Simulation summary

The reaction In-O + NH3 → In-NH2 + H-O of one molecule with one In-O bond in InGaZnO4 glass (at one 2.19 Å bond picked as typical, with the attacked In bonded to 6 O, and the leaving O to 4 In at angles of 108°, 112° and 139° to the bond) was studied in rev-vdW-DF2 on r2SCAN+rVV10 geometries (remark: not checked against measurements; a learned potential made the glass; the search is unsure in glasses with a metal), where its encounter complex energy relative to the infinitely separated molecule and glass equals 1.40 eV.
A Ga atom (bonded to 4 O; 3.36 Å from the defect) at interstitial H (charge +1; as a hydroxyl; nearest metals Ga at 2.4 Å, Ga at 2.5 Å, Ga at 2.9 Å, Ga at 3.1 Å and Zn at 3.3 Å) in amorphous Ga-Zn oxide (Ga:Zn = 5:1) was studied in r²SCAN (remark: not checked against measurements; a learned potential made the glass; without the cell's charged background, about 0.2 eV higher per unit of positive charge; with the core hole its sign may differ), where its Ga 1s XPS binding energy shift (initial-state approximation) referenced to the mean of all Ga sites in the defect-free film equals 0.21 eV and its initial-state ΔBE(Ga 1s) vs. the same atom without the defect equals 0.17 eV.
Within harmonic transition-state theory on RPBE//rev-vdW-DF2, the surface dissociation step O2(ad) → 2 O(ad) on ruthenium(10-15) with a pre-existing oxygen coverage of 8.9 atoms per nm² (1.35 nm² cell) (remark: the layer rearranges into a higher form than its reference, and a lower one may exist; the search may have missed a lower arrangement of the layer) is found to have a 300 °C reverse rate constant per site at unit coverages, log10(k/s⁻¹) of -8.5.
Sc-doped tetragonal (P42/nmc) ZrO2 with Sc on 12.5% of cation sites and compensating vacancies on 3.12% of O sites (clamped to the polar phase's (001) plane at +2% biaxial strain, in its own lowest orientation, one quasi-random Zr28Sc4O62 cell) was studied in r²SCAN (remark: not checked against measurements; the tetragonal cell is distorted, and is tetragonal only on average), where its shortest edge length of the pseudo-cubic unit cell equals 5.145 Å, its bpc (apc ≤ bpc ≤ cpc) equals 5.175 Å and its length of the longest pseudocubic cell edge equals 5.356 Å.
Within PBE0-D3(BJ)//ωB97X-D3(BJ), MoH3Cl + SiH4 → MoH4 + SiH3Cl (gas-phase ligand exchange) (remark: not checked against measurements) is found to have a 298 K reaction enthalpy of 72.0 kJ mol⁻¹.
the Mn-decorated Σ9 (221)[1-10] symmetric tilt grain boundary in fcc Rh (substituting for Rh, 1.15 solute atoms per nm²) was studied in r2SCAN + Landauer transport (remark: this method missed its lab check on pure metals' clean boundaries; what a magnetic solute adds depends strongly on the functional; may not be converged), where its solute-induced increase in specific grain boundary resistance equals 0.042 fΩ m², its RA product equals 0.446 fΩ m², its average reflection probability R equals 50.1 % and its area-normalized Landauer conductance equals 1.124 ×10¹⁵ S/m².
Within transition-state theory on r2SCAN+rVV10, the reaction Hf-O + H2S → Hf-SH + H-O of one molecule with one Hf-O bond in amorphous HfO2 (at one 2.08 Å bond picked for a low transition state and for a low product, with the attacked Hf bonded to 6 O, and the leaving O to 3 Hf at angles of 106° and 147° to the bond) (remark: not checked against measurements; a learned potential made the glass; other bonds change too; the search is unsure in glasses with a metal; the highest of 2 saddles; the attacked bond doesn't fully break; a higher saddle may lie on the way; no tunnelling or back reaction) is found to have a log10 of the rate constant in s⁻¹ from the pre-reaction complex at 400 °C of 3.3, a reaction rate per bond at 400 °C in equilibrium with a gas reservoir at 1 bar (log10 of the value in s⁻¹) of -8.7, a log10 of the rate constant in s⁻¹ from the pre-reaction complex at 900 °C of 7.5 and a reaction rate per bond at 900 °C in equilibrium with a gas reservoir at 1 bar (log10 of the value in s⁻¹) of -3.1.
Within rev-vdW-DF2//r2SCAN+rVV10, the reaction SiHCl3(g) → SiCl3* + H* (dissociative adsorption; SiCl3 goes to the Sn atom and H to the Ge atom) at neighbouring atoms of two dimers in one row (bare Ge and bare Sn) on bare Ge(001)-2×1 surface (2.56 nm² cell) (remark: not checked against measurements) is found to have an energy of adsorption before reaction, with negative values for bound states of -0.37 eV and a reaction energy relative to the separated reactants of -0.82 eV.